First-principles data

## isolated Na atom dissolved in a-SiOC (9% C, no H), charge +1, Fermi level at the gap centre, ⟨lowest-energy site⟩ averaged over the simulation cells
HSE06 on r²SCAN geometries results
remark: not checked against measurements; the glass is a bond-switching model
formation energy with μ_Na set to the energy of an isolated Na atom: -2.80 eV

## ZnTe, interstitial Co
r²SCAN+rVV10 results
remark: this charge state isn't settled
QTAIM charge of the Co atom with the defect in the -1 charge state: -0.15 e

## TeF$_{3}$ + O⁺ dissociation channel of isolated TeOF$_{3}$⁺
ωB97M-V//ωB97X-D3(BJ) results
remark: not checked against measurements; a ground state's spin is unsure
dissociation energy at 0 K: 5.73 eV

## H–Si(100)(2×1) with one Si–H bond per dimer atom, band of the umbrella of CH3 bonded to N (one mode per cell) at the reacting site after the step Si-H* + Hf(NEtMe)4 → Si-NEtMe* + HfH(NEtMe)3, 1.2 nm² per periodic cell
DFT-PBEsol results
remark: not checked against measurements; the product may have lower forms
out-of-plane IR intensity per cell: 0.5 km/mol

## an O vacancy near the interface of amorphous Al2O3 on amorphous In3GaZn2O8, 0.4 Å into the amorphous In3GaZn2O8 from interface 1, total charge +2, reaction: H in the O vacancy + H on a nearby anion → the vacancy + H2
HISS + transition-state theory with a kT/h prefactor results
remark: one path at one site in one model; not checked against measurements
log10 of the forward rate constant (s⁻¹) from the ZPE-corrected barrier at 125 °C: -1.2
log10 of the forward rate constant (s⁻¹) from the ZPE-corrected barrier at 400 °C: 4.8
log10 of the reverse-reaction rate per second with zero-point vibrational energy correction, 125 °C: 6.0
log10 of the reverse-reaction rate per second with zero-point vibrational energy correction, 400 °C: 9.1

## e + SnF$_{3}$(NH$_{2}$) → NH$_{2}$ + SnF$_{3}$+ + 2e (dissociative ionization, gas phase)
B2GP-PLYP-D3(BJ)//ωB97X-D3(BJ) results
remark: not checked against measurements
thermochemical onset at 0 K: 13.25 eV

## MoO$_{2}$Cl$_{2}$ on Mo(110) with 23.2 preadsorbed B atoms per nm², slab cell with a surface area of 1.12 nm²
optB88-vdW//rev-vdW-DF2 results
remark: the same calculation in rev-vdW-DF2 missed its lab check on clean surfaces
adsorption energy ΔE$_{ads}$ (exothermic negative): -1.92 eV

## dissociation of adsorbed SiH$_{2}$CH$_{2}$CHCH$_{2}$ into SiHCH$_{2}$CHCH$_{2}$* and H* on Si-terminated CoSi$_{2}$(111)
optB88-vdW//rev-vdW-DF2 results
remark: not checked against measurements
reaction energy with each species adsorbed separately: -0.21 eV

## substrate-free HfO$_{2}$ film 8 cation layers thick, cut parallel to the (100) plane of the tetragonal P42/nmc crystal, indexed with a = 3.6 Å, b = 3.6 Å, c = 5.2 Å, coverage of 4 H$_{2}$O per 37 Å² on each surface
r²SCAN+rVV10 results
remark: not checked against measurements; it may have no barrier to the lower form; some molecules are loosely bound and turn easily; sensitive to the arrangement of H; only metastable
mean nearest-neighbor cation–anion distance in cation layer 7 from the face with higher E$_{vac}$: 2.156 Å
mean nearest-neighbor cation–anion distance in cation layer 8 from the face with higher E$_{vac}$: 2.109 Å

## TiB$_{2}$ (#191), O bound to the Ti vacancy, O adjacent to 2 B, relative to the defect-free crystal and gas-phase O$_{2}$, pure Ti as reservoir for the removed Ti
RPBE on rescaled r²SCAN geometries results
remark: not checked against measurements
heat of solution without zero-point correction: 5.69 eV
zero-point-corrected dissolution energy (zero-point term from r²SCAN): 5.75 eV

## first transition state in the aqueous cleavage of the Si-H bond of SiH3-H by OH⁻, 3 further explicit waters, etchant at 1 mol/L, associative path; at this point: Si-O forms
B3LYP-D4/C-PCM results
d(Si–H) for the bond to the leaving group: 1.481 Å
imaginary frequency (absolute value): 99 cm⁻¹
interatomic distance r(Si-O) for the developing bond: 2.512 Å
∠(incoming group···central atom–leaving group): 79 deg

## dissociative electron attachment to gas-phase Mo(OAc)$_{3}$ producing Mo(OAc)$_{2}$⁻ and OAc
r²SCAN-D4//ωB97X-D3(BJ) results
remark: not checked against measurements; a ground state's spin is unsure
thermochemical onset at 0 K: 3.63 eV

## α-cristobalite SiO$_{2}$(101), θ(F) = 4.9 nm⁻², ligand transfer F* + AlCl(CH3)2 → CH3* + AlFCl(CH3), which hands CH3 to a top Si atom (originally bonded to 3 O and 1 F), 1.63 nm² slab cell
r²SCAN+rVV10 results
Bader charge of the reacting Si atom at the transition state: 3.31 e
Bader charge of the reacting F atom at the transition state: -0.92 e
Bader charge of the reacting Al atom at the transition state: 2.46 e
Bader charge of the reacting C atom at the transition state: -0.86 e

## gas-phase reaction Al(CH3CH(CH2)CH3)2Cp → AlH(CH3CH(CH2)CH3)Cp + CH3C(CH2)CH3
r²SCAN+rVV10//PBE0-D3(BJ) results
remark: the same calculation in ωB97M-V missed its lab check on main-group barriers
activation enthalpy ΔH‡ at 298 K, one step: 115.8 kJ mol⁻¹

## the reaction Ni(Me-amd)* + H* → Ni* + HMe-amd* on Si-terminated NiSi2(111), HMe-amd: N,N'-dimethylacetamidine, Me-amd: N,N'-dimethylacetamidinate
rev-vdW-DF2 results
remark: this method missed its lab check
barrier height from the separately adsorbed reactants: 1.63 eV

## gaseous bis(acetylacetonato)zinc (Zn(acac)2), O atom (bonded to C and Zn; one of 4 alike), isolated molecule
HSE06 ΔSCF on r²SCAN+rVV10 geometries results
remark: its lab check passed, but lacked some of these elements
O 1s CEBE (vs. vacuum, calibrated to one measured line): 537.08 eV
O 1s CLS relative to O coordinated to 2 H in an isolated H$_{2}$O molecule: -2.82 eV